DFT results

ωB97M-V/SMD//B3LYP-D4 predicts that the aqueous cleavage of the Al-N bond of Al(OH)2(H2O)-NHAl(OH)2(H2O) (a cluster model of AlN) by NH2OH (by its O) (3 additional explicit water molecules, 1 M etchant, pathway in which the metal first binds the incoming group) (remark: this method missed its lab check; includes the metal's uptake of water; the metal may hold too few waters; forms with a further bridge, which can be much lower, were left out) has a Gibbs energy of the reactant complex relative to the separated reactants (25 °C) of -20.3 kJ/mol, a Gibbs energy of the first transition state relative to the separated reactants (Al-O forms, 25 °C) of 17.0 kJ/mol and a Gibbs energy of the product complex relative to the separated reactants (25 °C) of -62.1 kJ/mol.
HISS + transition-state theory with r²SCAN prefactors predicts that interstitial H in non-crystalline In-Ti oxide of metal ratio In:Ti = 5:1 (mean value over samples) (remark: a learned potential made the glass; the activation energy is too high, to judge by measurements on In-Ga-Zn oxides) has a log10 of the defect's diffusivity in cm²/s (at 100 °C, Fermi level at the conduction band minimum, with trapping at charge -1) of -19.6, a log10 of the defect's diffusivity in cm²/s (at 200 °C, Fermi level at the conduction band minimum, with trapping at charge -1) of -15.6, a log10 of the defect's diffusivity in cm²/s (at 300 °C, Fermi level at the conduction band minimum, with trapping at charge -1) of -13.0 and a log10 of the defect's diffusivity in cm²/s (at 400 °C, Fermi level at the conduction band minimum, with trapping at charge -1) of -11.2.
HISS gives the zirconium-vacancy pair (ZrGa–VGa) in beta-Ga2O3 (Ga sites with 4 O at avg. 1.84 Å and 6 O at avg. 2.00 Å, spin moment 1 μB for charge -1 and 0 μB for charge -2, metastable state at charges -1 and -2) (remark: one charge is never the lowest (negative U); the host also self-traps holes; such values missed their lab check) a vertical emission energy if radiative (hole capture at charge -2) of 1.39 eV and a vertical photoionization energy (hole release from charge -1) of 4.20 eV.
HISS gives Mg on Hf's site next to interstitial H in HfZrO4 (Pc) (net spin 1 μB at charge -2 and 0 μB at charge -3) (remark: one charge is never the lowest (negative U); the pair isn't bound at some charges; one vibration describes it poorly; such values missed their lab check) a Huang Rhys factor (charge -2, from the geometry of charge -3) of 30, an effective phonon energy (charge -2, along the -2/-3 configuration coordinate) of 85 meV and an effective phonon energy (charge -3, along the -2/-3 configuration coordinate) of 45 meV.
DFT-HSE06 gives extra In atom at an interstitial site near the amorphous HfO2/amorphous In3GaZn2O8 interface (d = 0.5 Å into a-HfO2 (interface 1), coordination 5 O for charge +3 and 5 O + 1 Zn for charge +1) (remark: one site in one model; one charge is only metastable; includes a wider rearrangement of the stack; the defect moves or rebonds away from this site; this method missed its lab check) a transition level above valence band of amorphous In3GaZn2O8 (+3/+2) of 3.26 eV, a transition level below conduction band of amorphous In3GaZn2O8 (+3/+2) of -1.00 eV, a transition level above valence band of amorphous HfO2 (+3/+2) of 3.68 eV and a transition level below conduction band of amorphous HfO2 (+3/+2) of 1.87 eV.
RPBE//rev-vdW-DF2 predicts that NbI5 adsorbed on Si-terminated NbSi2(10-12) precovered with 9.8 H per nm² (1.53 nm² cell) (remark: the same calculation in rev-vdW-DF2 missed its lab check on clean surfaces; the surface itself rearranges; the layer rearranges into a higher form than its reference, and a lower one may exist; an adsorbed state may be short-lived; it may split as it lands) has a change in adsorption energy from the clean surface (positive if weaker) of 1.49 eV.
harmonic transition-state theory on r²SCAN+rVV10//rev-vdW-DF2 gives SiH3N(CH3)2* dissociating to SiH2N(CH3)2* + H* on Ni/Si-terminated NiSi(111) at 0.6 iPr-dad/nm² (1.54 nm² cell, iPr-dad: 1,4-diisopropyl-1,4-diazabutadiene) (remark: the same calculation in rev-vdW-DF2 missed its lab check on clean surfaces' barriers; may be too fast, as any rise to the separated fragments isn't counted) a log10 of the reaction probability per collision from the gas (300 °C, if the layer doesn't block it) of 0.0.
transition-state theory on r²SCAN+rVV10 gives the reaction Zn-O + H2O → Zn-OH + H-O of one molecule with one Zn-O bond in vitreous ZnSnO3 (at one 1.98 Å bond picked for a low product, with the attacked Zn bonded to 5 O, and the leaving O to 2 Zn and 2 Sn at angles of 94°, 102° and 108° to the bond) (remark: not checked against measurements; a learned potential made the glass; other bonds change too; the search is unsure in glasses with a metal; includes the molecule's move from another atom, where it may react more easily; the attacked bond doesn't fully break; no tunnelling or back reaction) a log10 of the rate constant in s⁻¹ (once the molecule is beside the bond, 400 °C) of 2.1 and a log10 of the rate constant in s⁻¹ (once the molecule is beside the bond, 900 °C) of 6.9.
ωB97X-D3(BJ) predicts that the protonolysis reaction AlH(CH3)Cl(g) + HCl(g) → AlHCl2(g) + CH4(g) has a Al-C distance (reacting bond in the first reactant) of 1.94 Å, a Al-C Mayer bond order (reacting bond in the first reactant) of 1.10, a Hirshfeld charge on the Al in the first reactant of 0.55 e, a H-Cl distance (reacting bond in the second reactant) of 1.28 Å and a H-Cl Mayer bond order (reacting bond in the second reactant) of 0.99.
r²SCAN molecular dynamics predicts that the recoil ejection of F from the surface of initially adsorbate-free Mo(100) slab with F added at an areal density of 5.1 nm⁻² (outermost surface F, 2-fold coordinated to Mo, one run after a 6.045 eV kick straight out along the normal, lateral cell area 0.79 nm², 0 K) (remark: the fragment may still share charge with the slab where its flight was stopped) has a kinetic energy of the F along the normal (at 7.06 fs) of 5.12 eV, a kinetic energy of the F along the normal (at 15.05 fs) of 3.71 eV, a kinetic energy of the F along the normal (at 22.84 fs) of 2.74 eV, a kinetic energy of the F along the normal (at 33.9 fs) of 1.93 eV and a kinetic energy of the F along the normal (at 46.8 fs) of 1.50 eV.
r²SCAN ΔSCF on r²SCAN+rVV10 geometries gives an N atom (in C6H19AlN3; bonded to 2 C and Al) of reacted Al(NMe2)3 (turned into C6H19AlN3 (with H from the slab, on Hf and O)) on am-HfO2 with a surface OH concentration of 6.7 per nm² (θ = 0.84 nm⁻²) (remark: not checked against measurements; one small patch, and a learned potential made the glass; other products may be lower) a core-level N 1s binding-energy shift (relative to N bonded to 2 C and Al in gaseous Al(NMe2)3) of -0.23 eV, an initial-state part of the N 1s shift (relative to N bonded to 2 C and Al in gaseous Al(NMe2)3) of 0.37 eV and a final-state (screening) part of the N 1s shift (relative to N bonded to 2 C and Al in gaseous Al(NMe2)3) of -0.60 eV.
r²SCAN on HSE06 geometries predicts that copper replacing tin (CuSn) in rutile O2Sn (P42/mnm, No. 136) (charge 0, spin 3/2, about C2v symmetry, nucleus: Sn with 6 O at 2.05 to 2.08 Å, 3.58 Å from the atom with the most spin, mean of 2 alike) (remark: the ground state is unsure; the isotropic part lacks core polarization) has an isotropic ¹¹⁹Sn hyperfine coupling a of 10.6 MHz and an axial ¹¹⁹Sn hyperfine coupling b (A∥ = a + 2b) of -1.66 MHz.